## Heusler ScNi2Sn
DFT (r2SCAN) results
r2SCAN square-wire resistivity ρ (w = 8 nm, T = 300 K): 54.4 μΩ-cm

## Y3GeSe2 (Immm)
DFT (r2SCAN) results
r2SCAN square-wire resistivity ρ (w = 8 nm, T = 300 K): 32.9 μΩ-cm

## ScHfN2 (P4/mmm)
DFT (r2SCAN) results
r2SCAN square-wire resistivity ρ (w = 8 nm, T = 300 K): 19.0 μΩ-cm

## BaPd2As2 (P4/mmm)
DFT (r2SCAN) results
r2SCAN square-wire resistivity ρ (w = 8 nm, T = 300 K): 37.3 μΩ-cm

## Sc3SiSe2 (C2/m)
DFT (r2SCAN) results
r2SCAN square-wire resistivity ρ (w = 8 nm, T = 300 K): 44.4 μΩ-cm

## WNi4 (I4/m)
DFT (r2SCAN) results
r2SCAN square-wire resistivity ρ (w = 8 nm, T = 300 K): 28.3 μΩ-cm

## Ti4NbCN4 (I4/mmm)
DFT (r2SCAN) results
r2SCAN square-wire resistivity ρ (w = 8 nm, T = 300 K): 29.1 μΩ-cm

## Sc2Mg3N (P-3m1)
DFT (r2SCAN) results
r2SCAN square-wire resistivity ρ (w = 8 nm, T = 300 K): 32.3 μΩ-cm
phonon-limited mass resistivity at room temperature: 63.4 μΩ cm g/cm³

## SmPd5Ag2 (I4/mmm)
DFT (r2SCAN) results
r2SCAN square-wire resistivity ρ (w = 8 nm, T = 300 K): 32.1 μΩ-cm

## CsZn2As2 (I4/mmm)
DFT (r2SCAN) results
r2SCAN square-wire resistivity ρ (w = 8 nm, T = 300 K): 33.4 μΩ-cm

## Heusler Ni2ZrAl
DFT (r2SCAN) results
r2SCAN square-wire resistivity ρ (w = 8 nm, T = 300 K): 63.7 μΩ-cm

## TaTcSi (P-62m)
DFT (r2SCAN) results
r2SCAN square-wire resistivity ρ (w = 8 nm, T = 300 K): 86.8 μΩ-cm

## V3Be7Si2 (R3m)
DFT (r2SCAN) results
r2SCAN square-wire resistivity ρ (w = 8 nm, T = 300 K): 44.2 μΩ-cm

## LiSn2As2 (R-3m)
DFT (r2SCAN) results
r2SCAN square-wire resistivity ρ (w = 8 nm, T = 300 K): 109.8 μΩ-cm

## NdB2C (R-3m)
DFT (r2SCAN) results
r2SCAN square-wire resistivity ρ (w = 8 nm, T = 300 K): 45.4 μΩ-cm

## Ho2BeAl2B7 (Amm2)
DFT (r2SCAN) results
r2SCAN square-wire resistivity ρ (w = 8 nm, T = 300 K): 13.8 μΩ-cm

## LiAg2Sb (I4/mmm)
DFT (r2SCAN) results
r2SCAN square-wire resistivity ρ (w = 8 nm, T = 300 K): 45.3 μΩ-cm

## SrPt3Si (P4mm)
DFT (r2SCAN) results
r2SCAN square-wire resistivity ρ (w = 8 nm, T = 300 K): 29.2 μΩ-cm

## TbGaAl (P-6m2)
DFT (r2SCAN) results
r2SCAN square-wire resistivity ρ (w = 8 nm, T = 300 K): 36.7 μΩ-cm

## YCuSi2 (Cmcm)
DFT (r2SCAN) results
r2SCAN square-wire resistivity ρ (w = 8 nm, T = 300 K): 37.2 μΩ-cm

## RbCu6As2 (I4/mmm)
DFT (r2SCAN) results
r2SCAN square-wire resistivity ρ (w = 8 nm, T = 300 K): 24.5 μΩ-cm

## cubic YSn3
DFT (r2SCAN) results
r2SCAN square-wire resistivity ρ (w = 8 nm, T = 300 K): 39.7 μΩ-cm

## ordered Mg0.25Zn0.75Au (P4/mmm)
DFT (r2SCAN) results
r2SCAN square-wire resistivity ρ (w = 8 nm, T = 300 K): 21.2 μΩ-cm

## Mg2HfIr2Ag (P4/mmm)
DFT (r2SCAN) results
r2SCAN square-wire resistivity ρ (w = 8 nm, T = 300 K): 11.7 μΩ-cm

## Lu2SnN (P63/mmc)
DFT (r2SCAN) results
r2SCAN square-wire resistivity ρ (w = 8 nm, T = 300 K): 28.0 μΩ-cm

## MgHfTaN3 (P-6m2)
DFT (r2SCAN) results
r2SCAN square-wire resistivity ρ (w = 8 nm, T = 300 K): 70.8 μΩ-cm

## RuRh3Be16Al4 (P-43m)
DFT (r2SCAN) results
r2SCAN square-wire resistivity ρ (w = 8 nm, T = 300 K): 50.7 μΩ-cm

## LaNiGa2 (Cmcm)
DFT (r2SCAN) results
r2SCAN square-wire resistivity ρ (w = 8 nm, T = 300 K): 52.8 μΩ-cm

## Ag5TlSe (P4/nmm)
DFT (r2SCAN) results
r2SCAN square-wire resistivity ρ (w = 8 nm, T = 300 K): 28.2 μΩ-cm

## K2H (P-3m1)
DFT (r2SCAN) results
r2SCAN square-wire resistivity ρ (w = 8 nm, T = 300 K): 29.6 μΩ-cm

## NiCuBe2 (Fm-3m)
DFT (r2SCAN) results
r2SCAN square-wire resistivity ρ (w = 8 nm, T = 300 K): 12.3 μΩ-cm

## Zr5ReOs4 (R-3m)
DFT (r2SCAN) results
r2SCAN square-wire resistivity ρ (w = 8 nm, T = 300 K): 22.7 μΩ-cm